When Li2MnSnO4 [I-4m2] is calculated with DFT (r2SCAN), the T<sub>N</sub> is 93 K, the mean-field ordering temperature is 220 K, the paramagnetic Curie–Weiss temperature is -216 K, the magnon bandwidth is 23 meV and the maximum magnon velocity is 10 km/s.

When the Mössbauer hyperfine parameters of 197Au in Au1 Nd1 Sb1 [P6<sub>3</sub>/mmc] is calculated with DFT (r2SCAN), the Au Mössbauer ΔE<sub>Q</sub> is -0.56 mm/s, the electric field gradient (EFG) V<sub>zz</sub> at gold nuclei is -5.24 ×10²¹ V/m² and the η<sub>Q</sub>(Au) is 0.00.

When Cu2 F6 Fe1 [P2<sub>1</sub>/c] is calculated with r²SCAN+U shifted to the HSE06 gap, the real refractive index (589 nm) is 0.38.

When interstitial hydrogen in Al1 Ga1 Sb2 [R3m] is calculated with DD-RSH-CAM, the (+/-) thermodynamic transition level above the valence band edge is 0.46 eV and the (+/-) thermodynamic transition level below the conduction band edge is 0.70 eV.

When Mn<sub>2</sub>SiS<sub>4</sub> olivine is calculated with r²SCAN + SOC, the magnetocrystalline anisotropy coefficient is 0.028 MJ/m³ and the anisotropy energy E<sub>ani</sub> is 0.012 meV per magnetic atom.

When K2 Sb2 Se6 Ti1 [C2/m] is calculated with r²SCAN+rVV10 shifted to the HSE06 gap, the direct contribution to the absorption coefficient at 589 nm is 17 per μm.

When Cr2 Na3 Np1 Se6 [C2/m] is calculated with r²SCAN shifted to the HSE06 gap, the long-wavelength limit of the optical refractive index n<sub>∞</sub> is 2.84, the high-frequency relative permittivity is 8.12, the real refractive index (589 nm) is 2.48, the static electronic birefringence is 0.533, the birefringence Δn at 589 nm is 0.226 and the E<sub>onset</sub> (direct absorption, α = 1/μm) is 1.36 eV.

We ran DFT (r2SCAN) on CaScZrIr2 [I-4m2] and found that its electric field gradient (EFG) V<sub>zz</sub> at iridium nuclei is -25.1 ×10²¹ V/m², its η<sub>Q</sub>(Ir) is 0.06, its absolute value of the nuclear quadrupole coupling constant of iridium is 496 MHz and its highest nuclear quadrupole resonance frequency of iridium is 248 MHz.